Q: What does r2SCAN on HSE06 geometries give for a Si<sub>In</sub>-P<sub>In</sub> pair in cubic indium phosphide (F-43m) (charge +2, spin 1/2, about Cs symmetry, nucleus: P with 1 Si at 2.28 Å and 2 In at 2.62 Å, with the most spin) (remark: the isotropic part lacks core polarization)?
A: The ³¹P Fermi contact hyperfine constant is 753 MHz and the ³¹P anisotropic hyperfine coupling constant b (A∥ = a + 2b) is 110 MHz.

Task: estimate the PBEsol on HSE06 geometries result for a Te<sub>P</sub>-Si<sub>Ga</sub> pair in zinc blende gallium phosphide (F-43m) (charge +1, spin 1/2, about C3v symmetry, nucleus: P with 4 Ga at 2.36 Å, 5.52 Å from the atom with the most spin, mean of 3 alike) (remark: this charge is never the stable one; the isotropic part lacks core polarization; in a test radical the isotropic part was over 25% off the all-electron value).
Answer: ³¹P Fermi contact hyperfine constant 49.4 MHz and ³¹P anisotropic hyperfine coupling constant b (A∥ = a + 2b) 3.03 MHz

Task: estimate the PBEsol on HSE06 geometries result for N on O's site next to P on Si's site in ZrSiO4 (I41/amd) (charge +1, spin 1/2, about Cs symmetry, nucleus: P with 3 O at 1.54 Å and 1 N at 1.63 Å, part of the defect, 1.63 Å from the atom with the most spin) (remark: the isotropic part lacks core polarization; in a test radical the isotropic part was over 25% off the all-electron value).
Answer: ³¹P Fermi contact hyperfine constant -76.7 MHz and ³¹P anisotropic hyperfine coupling constant b (A∥ = a + 2b) -2.07 MHz

Q: What does PBEsol on HSE06 geometries give for P on C's site next to interstitial O in 4H-SiC (P63mc) (4H polytype, charge 0, spin 1/2, on the quasi-cubic site of C, about C1 symmetry, nucleus: P with 1 O at 1.56 Å and 3 Si at 2.11 to 2.14 Å, part of the defect, 2.91 Å from the atom with the most spin) (remark: this charge is never the stable one; probably depends on the cell's size; sensitive to the k-mesh; the isotropic part lacks core polarization; in a test radical the isotropic part was over 25% off the all-electron value)?
A: The ³¹P Fermi contact hyperfine constant is 141 MHz and the ³¹P anisotropic hyperfine coupling constant b (A∥ = a + 2b) is 16.9 MHz.

Task: estimate the HSE06 result for a Ti<sub>Hf</sub>-P<sub>Si</sub> pair in zircon-type hafnium silicate (charge -3, spin 1, about C1 symmetry, nucleus: P with 3 O at 1.56 to 1.60 Å and 1 Si at 2.33 Å, part of the defect, 2.88 Å from the atom with the most spin) (remark: the isotropic part lacks core polarization).
Answer: ³¹P Fermi contact hyperfine constant 0.38 MHz and ³¹P anisotropic hyperfine coupling constant b (A∥ = a + 2b) 1.55 MHz

Task: estimate the PBEsol on HSE06 geometries result for a P<sub>N</sub>-Be<sub>Ga</sub> pair in wurtzite gallium nitride (charge 0, spin 1/2, about Cs symmetry, nucleus: P with 3 Ga at 2.24 to 2.25 Å and 1 Be at 2.25 Å, part of the defect and with the most spin) (remark: the isotropic part lacks core polarization; in a test radical the isotropic part was over 25% off the all-electron value).
Answer: ³¹P Fermi contact hyperfine constant 233 MHz and ³¹P anisotropic hyperfine coupling constant b (A∥ = a + 2b) 156 MHz